{"compound": "tetrataenite (NiFe)", "system": "neutral Ni monovacancy (VNi), 32-atom simulation cell, Fe-rich chemical potentials", "method": "r²SCAN+rVV10", "remark": "doubtful: it includes the strain energy of another functional's geometry", "formation energy [eV]": 1.96}
{"compound": "NbWTe₄", "space_group": "P6̄m2", "system": "neutral interstitial Li atom (Liᵢ), 24-atom cell, chemical potentials of the pure elements", "method": "DFT (PBEsol)", "remark": "doubtful: it includes the strain energy of another functional's geometry", "formation energy [eV]": -0.83}
{"compound": "ZnGeO₃ ilmenite", "system": "neutral Zn on the Ge site (ZnGe), 40-atom cell, chemical potentials of the pure elements", "method": "AM05", "remark": "doubtful: it includes the strain energy of another functional's geometry", "formation energy [eV]": 4.17}
{"compound": "Zr₄C₃N", "space_group": "Pm3̄m", "system": "neutral N on the C site (NC), 32-atom cell, chemical potentials of the pure elements", "method": "DFT (PBEsol)", "formation energy [eV]": -2.18}